First-principles data

PET-OMAD-S (machine-learned potential) gives Ca₃Zn₂CdS₃Se₃ (P31m) a heat of formation of -1.23 eV/atom.